Formula	System	Method	Remark	Thermodynamic charge-state transition energy (+1/0) from the valence band top of InP [eV]	Depth of the (+1/0) level below the InP conduction band minimum [eV]	(+1/0) charge transition level above the a-Al2O3 VBM [eV]	Trap level (+1/0) below EC of a-Al2O3 [eV]	Thermodynamic charge-state transition energy (0/-3) from the valence band top of InP [eV]	Depth of the (0/-3) level below the InP conduction band minimum [eV]
In vacancy near the interface of Al2O3 on an In-terminated InP(001) surface	3.5 Å into the InP from interface 1, the upper cation-terminated (001) face of InP against Al2O3, site bonded to 4 P	DFT-HSE06	one site in one model; one charge is only metastable; the defect moves or rebonds away from this site; this method missed its lab check	1.36	-0.03	3.10	2.34	1.45	-0.12